Computed values

In the lab, Al2SiO5 (Pnnm) shows a refractive index of 1.638 (andalusite, single crystal, at 589 nm, mean of principal indices). With DFT (PBEsol), we obtain for orthorhombic Al2SiO5 (#58) an onset of strong absorption (10 per μm) of 6.857 eV, a reflectance at 589 nm of 6.855 %, a refractive index at 589 nm of 1.709, an extinction coefficient at 589 nm of 0.000, a refractive index at 193 nm of 1.971 and an extinction coefficient at 193 nm of 0.105.